Calculated properties

Formula & Space group & Case & Method & Result \\
\hline
Cu5W & P6322 & [1-100], [11-20] shear strain component = +1.8% & PBEsol & ⟨dNN⟩ 2.538 Å; shortest bond length from Cu to its first coordination sphere 2.525 Å; longest Cu–neighbour distance in the first coordination sphere 2.626 Å \\
Cu4BiAs3S4 & Pm & +1.6% biaxial strain in the (001) plane, other dimensions held & PBEsol & ⟨dNN⟩ 2.310 Å; shortest bond length from As to its first coordination sphere 2.293 Å; longest As–neighbour distance in the first coordination sphere 2.575 Å \\
dipotassium selenide & Fm-3m & at the lattice parameters of K2Te & PBE & ⟨dNN⟩ 3.567 Å; average of the 8 shortest interatomic distances from the Se site 3.567 Å \\
hexagonal iron monoselenide & P63/mmc & +1.5% biaxial strain in (0001), no Poisson relaxation & PBE & ⟨dNN⟩ 2.540 Å; shortest bond length from Fe to its first coordination sphere 2.510 Å; longest Fe–neighbour distance in the first coordination sphere 2.570 Å \\
ordered Hf0.5Zr0.5S2 & - & 2D sheet, at the lattice parameters of HfTiS4 & PBE & ⟨dNN⟩ 2.532 Å; thickness between the outermost atoms 3.011 Å; average of the 6 shortest interatomic distances from the Zr site 2.546 Å \\
delafossite AgTaN2 & R-3m & +2% biaxial strain in the (0001) plane, other dimensions held & r2SCAN & ⟨dNN⟩ 2.117 Å; shortest bond length from Ag to its first coordination sphere 2.117 Å; longest Ag–neighbour distance in the first coordination sphere 2.117 Å \\
Al6AuCuHf4 & C2/m & +1% biaxial strain in (001), no Poisson relaxation & PBEsol & ⟨dNN⟩ 2.721 Å; shortest bond length from Al to its first coordination sphere 2.517 Å; longest Al–neighbour distance in the first coordination sphere 3.120 Å \\
NbSSe & - & 2D sheet, under an in-plane biaxial strain of +3% & PBEsol & ⟨dNN⟩ 2.522 Å; thickness between the outermost atoms 3.153 Å; shortest bond length from S to its first coordination sphere 2.473 Å; longest S–neighbour distance in the first coordination sphere 2.473 Å \\
SrIn2S4 & Cccm & +3% shear strain between [010] and [100] & PBE & ⟨dNN⟩ 2.567 Å; shortest bond length from S to its first coordination sphere 2.454 Å; longest S–neighbour distance in the first coordination sphere 2.579 Å \\
H6HfPb & C2/m & at the lattice parameters of CaHfH6 & LDA & ⟨dNN⟩ 1.932 Å; average of the 8 shortest interatomic distances from the Pb site 2.232 Å \\
InGaAlSb3 & Imm2 & +2% biaxial strain in the (100) plane, other dimensions held & PBEsol & ⟨dNN⟩ 2.724 Å; shortest bond length from Al to its first coordination sphere 2.707 Å; longest Al–neighbour distance in the first coordination sphere 2.715 Å \\
ordered Ga0.75Al0.125In0.125P & Pm & uniaxial ε_[010] = +1.6%, ε⊥ = 0 & PBE & ⟨dNN⟩ 2.396 Å; shortest bond length from In to its first coordination sphere 2.519 Å; longest In–neighbour distance in the first coordination sphere 2.549 Å \\
YbGeP2 & P3m1 & on the lattice of EuGeP2 & PBEsol & ⟨dNN⟩ 2.403 Å; average of the 4 shortest interatomic distances from the Yb site 2.742 Å \\
4H-carborundum & - & +1.5% biaxial strain in (0001), no Poisson relaxation & PBE & ⟨dNN⟩ 1.908 Å; shortest bond length from Si to its first coordination sphere 1.905 Å; longest Si–neighbour distance in the first coordination sphere 1.919 Å \\
zinc hexafluorostannate & Pm & -4.5% biaxial strain in (100), no Poisson relaxation & PBE & ⟨dNN⟩ 1.937 Å; shortest bond length from Zn to its first coordination sphere 1.837 Å; longest Zn–neighbour distance in the first coordination sphere 2.070 Å \\
GeRu & Pm-3m & at the lattice parameters of RuSi & r2SCAN & ⟨dNN⟩ 2.525 Å; average of the 8 shortest interatomic distances from the Ge site 2.525 Å \\
germanium & - & 2D sheet & PBEsol & ⟨dNN⟩ 2.339 Å; thickness between the outermost atoms 0.000 Å; unit-cell edge length a 4.052 Å; average of the 3 shortest interatomic distances from the Ge site 2.339 Å \\
BiF2N2V & Cmmm & [001], [100] shear strain component = +6.75% & PBE & ⟨dNN⟩ 1.993 Å; shortest bond length from F to its first coordination sphere 2.113 Å; longest F–neighbour distance in the first coordination sphere 2.113 Å \\
AgAlAu & R3m & [0001], [11-20] shear strain component = +1.2% & PBEsol & ⟨dNN⟩ 2.651 Å; shortest bond length from Al to its first coordination sphere 2.633 Å; longest Al–neighbour distance in the first coordination sphere 2.967 Å \\
Cl3CsSc & P63/mmc & at the lattice parameters of CsTiCl3 & PBE & ⟨dNN⟩ 2.789 Å; average of the 8 shortest interatomic distances from the Sc site 2.644 Å \\
ordered Cd0.5Zn0.5Se0.5Te0.5 & R3m & -3.6% biaxial strain in (10-10), no Poisson relaxation & PBE & ⟨dNN⟩ 2.517 Å; shortest bond length from Se to its first coordination sphere 2.423 Å; longest Se–neighbour distance in the first coordination sphere 2.622 Å \\
Al2BP3 & P3m1 & at the lattice parameters of Ga2BP3 & r2SCAN & ⟨dNN⟩ 2.163 Å; average of the 4 shortest interatomic distances from the Al site 2.300 Å \\
RbS2Se2TlYb2 & R3m & -3.6% biaxial strain in (0001), no Poisson relaxation & PBEsol & ⟨dNN⟩ 2.806 Å; shortest bond length from Tl to its first coordination sphere 3.008 Å; longest Tl–neighbour distance in the first coordination sphere 3.048 Å \\
Hf3V2N5 & R-3m & +3% biaxial strain in the (0001) plane, other dimensions held & PBEsol & ⟨dNN⟩ 2.196 Å; shortest bond length from N to its first coordination sphere 2.156 Å; longest N–neighbour distance in the first coordination sphere 2.298 Å \\